DFT results

compound; symmetry; case; theory; remark; result
ordered HfAs₀.₅P₀.₅(112̄0) slab; P6₃/mmc, #194; 5.5 Å film; DFT (PBEsol); -; E_vac − E_F 4.1 eV
ScNi₆P₄; P6̄m2, #187; neutral Ni vacancy defect (4-fold site), 33-atom cell; TASK; -; electronic density of states near the Fermi level (within about 0.4 eV) 0.487 states/eV per atom
In₂MnZr₂S₆; C2/m, #12; substitutional Pb impurity at the In site, 1 in 6; r2SCAN meta-GGA; not the ground state; "net spin magnetization integrated over the cell 14.01 μ_B; maximum local spin moment 4.402 μ_B"
MgV₅Ru₆; Immm, #71; -; r2SCAN meta-GGA; -; average volume per atom 13 Å³/atom